SnGeSi (P-3m1), P substituting for Si, 12.5% P | DFT-LDA | density of states within about 0.4 eV of the Fermi energy: 0.136 states/eV per atom
tetragonal PbCdHgSn<sub>2</sub>S<sub>5</sub> (I4mm) | DFT (PBEsol) | density of states within about 0.4 eV of the Fermi energy: 0.144 states/eV per atom
orthorhombic MgAlB<sub>4</sub> (Immm), Cd<sub>Al</sub> defect, 1 out of 4 | DFT-LDA | density of states within about 0.4 eV of the Fermi energy: 0.169 states/eV per atom
hexagonal NbWS<sub>4</sub> (P-6m2), Ta<sub>Nb</sub> defect, dopant: Ta, 25% | r2SCAN+rVV10 | density of states within about 0.4 eV of the Fermi energy: 0.338 states/eV per atom
monoclinic Zr<sub>2</sub>Ta<sub>5</sub>C<sub>7</sub> (C2/m) | PW91 | density of states within about 0.4 eV of the Fermi energy: 0.292 states/eV per atom
trigonal In<sub>3</sub>PSb<sub>2</sub> (P3m1) | PBE+D3(BJ) | density of states within about 0.4 eV of the Fermi energy: 0.070 states/eV per atom
orthorhombic Si<sub>8</sub>CGe<sub>7</sub> (Amm2) | TPSS | density of states within about 0.4 eV of the Fermi energy: 0.070 states/eV per atom
trigonal FeCo<sub>4</sub>Ni (P3m1), +1% biaxial strain in the (0001) plane | rSCAN | density of states within about 0.4 eV of the Fermi energy: 0.741 states/eV per atom | degree of spin polarisation around E<sub>F</sub>: -65.00 % | largest local magnetic moment (spin contribution): 2.794 μB